DFT results

Formula; Space group; System; Method; Atomic magnetic moment of vanadium [Bohr magnetons]; Atomic magnetic moment of oxygen [Bohr magnetons]
cubic Cu; Fm-3m; substitutional-interstitial V-O pair (V on the Cu site), supercell of 108 sites, pair distance 4.09 Å, 1 shared host neighbour, O with 6 neighbouring Cu; r2SCAN; 2.01; 0.00